r²SCAN run on wurtzite Al₀.₆₇Sc₀.₃₃N with 8.33% Ca and 8.33% Ti on the cation sublattice, stress-free, one quasi-random Al24Sc16Ti4Ca4N48 cell, single domain (remark: the same calculation in r2SCAN+rVV10 missed its lab check; uncertain, as one strain is very soft) finished: d31 = -12.5 pm/V, d15 = -2.0 pm/V
r²SCAN run on polar orthorhombic HfO₂ (space group Pca2_1) with 6.25% of the cations replaced by Y and 6.25% by V, stress-free, one quasi-random Hf28Y2V2O64 cell, single domain, axis 1 the long one and 3 along the polarization as counted from fluorite (remark: not checked against measurements) finished: d31 = -13.6 pm/V, d32 = -2.8 pm/V, d15 = -11.9 pm/V, d24 = 8.9 pm/V